Computed values

GGA-PBE run on Pd4Sb4Te3Se [#146] (remark: doubtful: it includes the strain energy of another functional's geometry) finished: mixing energy relative to PdSbSe and PdSbTe in the P213 structure = 8.628 meV/atom